Computed values

Compound, Symmetry, Functional, Result
Hf2 P4 Sc1 Y1, "P2/m, monoclinic", r²SCAN, free-carrier plasma energy without interband screening 5.24 eV; unscreened plasma energy (minimum over polarisation directions) 5.05 eV; lowest plasmon energy 18.38 eV; solar-weighted absorptance of an optically thick sample 52 %; luminous transmittance T_lum for a 10 nm thin film 45 %; width of the hyperbolic frequency range 0.00 eV
Fr3H2F, Immm, r2SCAN+rVV10 shifted to the HSE06 gap, photon energy hν at the 1 per micron onset of direct absorption 3.42 eV; calculated onset–gap separation (E_onset − E_gap) 0.07 eV; photon energy hν at the 10 per micron onset of direct absorption 4.05 eV; α_direct at λ = 589 nm 0.00 per μm; ideal PCE at 0.5 μm absorber thickness (direct transitions only) 1.6 %
Al1 Au4 Ge3 Sr2, "P4̄m2, tetragonal", r²SCAN, Sr 4d partial density of states at the Fermi level per eV per Sr atom 0.37; Au 5d partial density of states at the Fermi level per eV per Au atom 0.12; Al 3p partial density of states at the Fermi level per eV per Al atom 0.39; Ge 4s partial density of states at the Fermi level per eV per Ge atom 0.054; Ge 4p partial density of states at the Fermi level per eV per Ge atom 0.47
C₁₈H₃₂Cl₂N₂O₄, "P1̄, triclinic", r2SCAN+rVV10, electric field gradient (EFG) V_zz at nitrogen nuclei -3.37 ×10²¹ V/m²; (V_xx − V_yy)/V_zz at the N site 0.05; N NQCC (absolute value) 1.67 MHz; highest NQR transition frequency for N 1.27 MHz; electric field gradient (EFG) V_zz at chlorine nuclei 34.8 ×10²¹ V/m²; (V_xx − V_yy)/V_zz at the Cl site 0.13
In2 Sc1 Ti5, "Amm2, orthorhombic", r²SCAN, resistivity–mean free path product along the worst axis 32.6 ×10⁻¹⁶ Ω m²; transport spin polarization -22 %
Ge2 Lu1 Ni2, "I4/mmm, tetragonal", r²SCAN, ΔE_f -0.7 eV/atom
Ag2BrClF, C2/m, r2SCAN+rVV10, Ag 4d orbital occupancy per atom 9.7; centroid of the occupied Ag 4d PDOS (E_F = 0) -2.66 eV; Br 4p orbital occupancy per atom 5.4; centroid of the occupied Br 4p PDOS (E_F = 0) -2.76 eV; Cl 3p orbital occupancy per atom 5.5; centroid of the occupied Cl 3p PDOS (E_F = 0) -2.95 eV
Ca2 Cl8 K1 Mn1, "P2/m, monoclinic", HSE06, calculated bandgap 2.1 eV
Br6 K1 Re1 Tl1, "P3̄1c, trigonal", r2SCAN+rVV10, electric field gradient (EFG) V_zz at rhenium nuclei -0.152 ×10²¹ V/m²; (V_xx − V_yy)/V_zz at the Re site 0.00; Re NQCC (absolute value) 7.11 MHz; highest NQR transition frequency for Re 2.13 MHz; electric field gradient (EFG) V_zz at bromine nuclei 33.9 ×10²¹ V/m²; (V_xx − V_yy)/V_zz at the Br site 0.17
Sc2InN, P63/mmc, r²SCAN, volume-normalised absorption cross-section of a small spherical particle in water over 400–700 nm 22 μm²/μm³; volume-normalised absorption cross-section of a small spherical particle in water over 700–1350 nm 6.4 μm²/μm³
Ga4 La5, "C2/m, monoclinic", r²SCAN, lightness (L*) 81; CIE 1976 a* coordinate -1; CIELAB yellow-blue coordinate b* 1; chroma in the CIE L*a*b* colour space 2
VRu3, P63/mmc, r²SCAN, average Bader volume per V atom 9.0 Å3; average Bader volume per Ru atom 14.9 Å3
Cs4 Pu1 S4, "I4̄2m, tetragonal", HSE06, calculated bandgap 2.4 eV
Br4 Eu1 Ge1, "C2, monoclinic", r2SCAN+rVV10, in-plane hole effective mass 17 mₑ; m_dh* 15 mₑ; effective density of states in the valence band at 300 K 1.5e+21 cm^-3; VB1–VB2 splitting in the spin channel of the VBM 0.00 eV; splitting between the highest spin-up and highest spin-down valence states 2.62 eV
Ba3BiSn2O9, P-3m1, r²SCAN, volume-normalised absorption cross-section of a small spherical particle in water over 400–700 nm 4.3 μm²/μm³; volume-normalised absorption cross-section of a small spherical particle in water over 700–1350 nm 5.0 μm²/μm³
Ca8 Mg2 Zn1, "C2/m, monoclinic", r²SCAN, DOS at E_F 1.12 per eV per atom